DFT-r2SCAN gives Au4HfCa (P4/mmm) a partial DOS of Ca 3d states at EF per eV and Ca atom of 0.29, a partial DOS of Hf 5d states at EF per eV and Hf atom of 0.83 and a partial DOS of Au 5d states at EF per eV and Au atom of 0.041.
r2SCAN+U gives CrAcSrO4 (I4mm) a maximum spin moment within an atomic sphere of 2.35 μ_B.
r2SCAN+U predicts that Mg30MnCrO32 (P4/mmm) has an EFG Vzz (Mn) of 0.48 ×10²¹ V/m², an EFG asymmetry parameter η at the Mn site of 0.00, a modulus of the manganese nuclear quadrupole coupling e²Qq/h of 3.85 MHz, a Mn NQR frequency ν_NQR (highest line) of 1.16 MHz, an EFG Vzz (Cr) of -10.0 ×10²¹ V/m² and an EFG asymmetry parameter η at the Cr site of 0.00.
DFT-r2SCAN predicts that GaHf4SiC2 (P-6m2) has an occupation n_5d per Hf atom of 2.9, an occupation n_4s per Ga atom of 1.2, a DOS-weighted average of E − EF over occupied Ga 4s states of -6.02 eV, an occupation n_4p per Ga atom of 2.2, a DOS-weighted average of E − EF over occupied Ga 4p states of -2.29 eV and an occupation n_3p per Si atom of 2.8.
r2SCAN+rVV10 gives C8H10Cl2N6Zn (C2/c) a formation enthalpy of -0.22 eV/atom.
r2SCAN+rVV10 gives La8GeSb3Te4 (R-3m) an imaginary dielectric function ε2 (interband only) at 3 eV of 8.2 and an imaginary dielectric function ε2 (interband only) at 5 eV of 9.3.
DFT-r2SCAN gives Gd2Ge2O7 (P-1) a B/G ratio of 2.74, a longitudinal sound velocity vL of 5.19 km/s, a shear sound velocity of 2.57 km/s, a mean acoustic wave velocity of 2.89 km/s, a characteristic Debye temperature Θ of 364 K and a minimum lattice thermal conductivity κ_min of 1.0 W/m-K.
r2SCAN+U predicts that Ni2CuNaF8 (Cmmm) has a formation enthalpy of -2.22 eV/atom.
DFT-r2SCAN predicts that Ta2Al3 (C2/m) has a second-order elastic constant C46 of -7.0 GPa.
r2SCAN+rVV10 gives ZrCu2Te3 (C2/m) a reflectivity for light of wavelength 450 nm of 39 %, a reflectivity for light of wavelength 550 nm of 40 %, a reflectivity for light of wavelength 633 nm of 40 % and a reflectivity for light of wavelength 650 nm of 40 %.
DFT-r2SCAN gives BiPbPd2 (Cm) a reflectivity for light of wavelength 450 nm of 62 %, a reflectivity for light of wavelength 550 nm of 64 %, a reflectivity for light of wavelength 633 nm of 65 % and a reflectivity for light of wavelength 650 nm of 66 %.
r2SCAN+rVV10 gives C15H15FN2O2 (P-1) a formation enthalpy of -0.20 eV/atom.
r2SCAN+U predicts that Sn2Ti3Mn3O16 (Cm) has a total magnetic moment per atom of 0.00 μB per atom.
r2SCAN+rVV10 predicts that NbHg2F6 (P-31m) has a λ at the reflectance dip of 660 nm and a R_min at the reflectivity dip of 4 %.
DFT-r2SCAN predicts that Ru2NbZr3 (P4/mmm) has a formation enthalpy of -0.43 eV/atom.
r2SCAN+rVV10 gives RbV3Sb5 (P6/mmm) a mean Bader charge on rubidium atoms of 0.80 e, a mean Bader charge on vanadium atoms of 0.72 e and a mean Bader charge on antimony atoms of -0.59 e.
DFT-r2SCAN predicts that BaKAsO4 (Pnma) has an occupation n_3p per K atom of 6.0, a band center ε_3p − E_VBM of occupied K states of -11.58 eV, an occupation n_5p per Ba atom of 5.9, a band center ε_5p − E_VBM of occupied Ba states of -9.95 eV, an occupation n_4s per As atom of 0.5 and a band center ε_4s − E_VBM of occupied As states of -7.14 eV.
r2SCAN+U predicts that Pu3TlCs4O12 (I4/mmm) has a closest Pu–O contact distance of 1.82 angstrom, a closest Tl–O contact distance of 2.65 angstrom and a closest Cs–O contact distance of 3.18 angstrom.
r2SCAN+U predicts that Ca3Cu2V3O12 (I41/acd) has a μ0M of 0.049 T and a spin polarization at EF of -100 %.
r2SCAN+rVV10 gives C12H16CuN2O8 (P-1) a first-order pressure coefficient of the electronic gap of -162 meV/GPa, a calculated band gap volume deformation potential of 3.31 eV, a calculated logarithmic volume derivative of the minimum direct bandgap of 3.31 eV and a hydrostatic bulk modulus of 20.4 GPa.
DFT-r2SCAN gives Co12La2P7 (P-6) a closest Co–P contact distance of 2.12 angstrom and a closest La–P contact distance of 2.91 angstrom.
r2SCAN+rVV10 predicts that BrF (P212121) has a splitting of the top two valence bands of 0.00 eV.
DFT-r2SCAN gives ordered Hf0.5Zr4.5In (P4/mmm) an occupation n_5d per Hf atom of 2.9, a DOS-weighted average of E − EF over occupied Hf 5d states of -1.45 eV, an occupation n_4d per Zr atom of 3.1, a DOS-weighted average of E − EF over occupied Zr 4d states of -1.42 eV, an occupation n_5s per In atom of 1.1 and a DOS-weighted average of E − EF over occupied In 5s states of -6.27 eV.
r2SCAN+rVV10 predicts that C6H5NO4S (P21/c) has a mean Bader charge on carbon atoms of 0.28 e, a mean Bader charge on hydrogen atoms of 0.23 e, a mean Bader charge on oxygen atoms of -0.88 e, a mean Bader charge on nitrogen atoms of 0.26 e and a mean Bader charge on sulfur atoms of 0.44 e.